Simulation summary

r²SCAN predicts that Hf5 Sc2 Zr5 [C2/m, #12] has a width of the hyperbolic frequency range of 0.00 eV and a mean imaginary part of the interband dielectric function from 800 to 2500 nm of 39.